Simulation summary

monoclinic intermetallic FeCo6Al5 [#12] | PBEsol | N(E) within ~0.4 eV of E_F 0.503 states/eV per atom | degree of spin polarisation around E_F 14.75 % | maximum spin magnetic moment on a single atom 2.746 μB
tetragonal Rb2TeBr4I2(101) surface [#87], d_slab = 6.4 Å | HSE06 | electron affinity 3.7 eV
Sn3Si11C2 [P3m1] | PBEsol | N(E) within ~0.4 eV of E_F 0.162 states/eV per atom
BaCu2O2 [I41/amd] | HSE06 | calculated widest band gap in the vicinity of the Fermi level 2.578 eV | calculated E_LUMO − E_HOMO 2.578 eV
Sn3Si5 [Pm], neutral Si vacancy (site 5 of 5), 32-atom cell, Sn-rich | r2SCAN | formation energy E_f 2.9 eV
tetragonal intermetallic Pd5Ni2 [#139] | r2SCAN | N(E) within ~0.2 eV of E_F 1.176 states/eV per atom | degree of spin polarisation around E_F -57.52 % | maximum spin magnetic moment on a single atom 0.848 μB
Ga2Al3As3Sb2 [Imm2], (100) surface, 6.2 Å film | LDA (remark: doubtful) | work function φ 4.9 eV
cubic intermetallic Nb3Mo13 [#221] | r²SCAN+D3(BJ)-ATM | volume 16 A^3/atom
monoclinic SrMgP2O7 (strontium magnesium pyrophosphate) [#5] | HLE16 (remark: doubtful) | hole effective mass (harmonic mean over directions) 4.645 m0
YCuIn [P-62m], (10-10) surface, 12.9 Å film | HISS | calculated band gap 0.0 eV
tetragonal Ga2GeS [#122] | SevenNet-0 (machine-learned potential) | bulk modulus 42 GPa
orthorhombic WVO4 (tungsten vanadium oxide) [#60], (010) surface, d_slab = 11.0 Å | r2SCAN (remark: not the ground state) | ionization potential 5.1 eV
tetragonal Zn4S3Te [#115] | PBEsol | cell length a 3.928 angstrom | lattice constant c 10.99 angstrom
tetragonal intermetallic Ca4RhPd3 [#123], neutral rhodium-on-palladium antisite (site 1 of 3), cell size N_atoms = 32 | HSE06 | N(E) within ~0.4 eV of E_F 0.317 states/eV per atom
tetragonal intermetallic AgCuSn(100) surface [#139], d_slab = 4.1 Å | r2SCAN (remark: doubtful: it includes the strain energy of another functional's geometry) | specific surface energy 0.8 J/m2
tetragonal Mg2SSe(110) surface [#122], d_slab = 6.1 Å | PBEsol+D3 | electron affinity 3.0 eV